DFT results

When I₄MgV (P2/m) is calculated with rVV10, the bulk modulus is 22 GPa.
We ran SevenNet-0+D3(BJ) (machine-learned potential) on SSe₃SnZr (Pm) and found that its bulk modulus is 31 GPa.
When ReSTe (P-1) is calculated with rVV10, the bulk modulus is 51 GPa.
We ran GGA-PBEsol on La₄Si₃ (I-43d) and found that its bulk modulus is 54 GPa.
When Al₄Ge₂RhY₂ (I4/mmm) is calculated with GGA-PBEsol, the bulk modulus is 98 GPa.
When Ag₄AlAu₃Cu (Cm) is calculated with EAM (force field), the bulk modulus is 134 GPa.
We ran GGA-PBEsol on Ba2Au3Zn4Ge (P-4m2) and found that its bulk modulus is 66 GPa.
When AlBaCu₂ (P6₃/mmc) is calculated with PET-OMat-S (machine-learned potential), the bulk modulus is 46 GPa.
We ran GGA-PBEsol on HfWS4 (P21) and found that its bulk modulus is 87 GPa.
We ran r²SCAN on Hf₃N₇Nb₂Zr₂ (R3m) and found that its bulk modulus is 281 GPa.
We ran MACE-MPA-0 (machine-learned potential) on CoMn₃ (I4/mmm) and found that its bulk modulus is 143 GPa.
We ran PET-OMAD-S+D3(BJ) (machine-learned potential) on Ga₃InS₂Te₂ (Pm) and found that its bulk modulus is 35 GPa.
When AgHgSCl (Pmma) is calculated with BEEF-vdW, the bulk modulus is 20 GPa.
We ran rigid-ion Morse (force field) on GeO₁₂Si₃Zn₄ (P-1) and found that its bulk modulus is 236 GPa.
We ran PET-OMat-S (machine-learned potential) on Ni₈Ru (I4/mmm) and found that its bulk modulus is 196 GPa.
When AlMnSi (I4mm) is calculated with SevenNet-0 (machine-learned potential), the bulk modulus is 160 GPa.